Task: estimate the r²SCAN+rVV10 result for a Cl atom (bonded to Ge of the surface) of reacted SiCl4 (split into Cl3Si (on Ge) and Cl (on Ge)) on Ge(100)-p(2×2) (clean, buckled dimers) (areal coverage of 0.78 per square nanometer) (remark: other products may be lower).
Answer: bond length between adsorbate Cl and surface Ge 2.19 Å and vertical distance above the highest heavy atom of the adsorbate-free surface 1.6 Å